Computed values

Q: What does HISS give for Mn2GaLiO6 (R3)?
A: The calculated largest eigenvalue gap in the neighborhood of the Fermi level is 3.040 eV, the calculated occupied-unoccupied gap is 3.040 eV, the isotropic shear modulus μ (Hill approximation) is 137.9 GPa, the Young's modulus (Voigt–Reuss–Hill average) is 342.7 GPa, the elastic modulus C11 is 413.4 GPa and the elastic modulus C12 is 137.4 GPa.

Task: estimate the MS0 result for Sn substituting for Ga (4-fold site) in YRh2Ga2 (Cmme) (1 in 12).
Answer: density of electronic states g(E) within roughly 0.4 eV on either side of the Fermi level 0.469 states/eV per atom